Simulation summary

[PBEsol] ScTa₂Fe₉ (C2/m): lattice constant a = 8.198 Å, lattice constant b = 4.733 Å, lattice constant c = 8.140 Å
[r2SCAN] CrIrAl2 (Fm-3m): formation energy = -0.71 eV per atom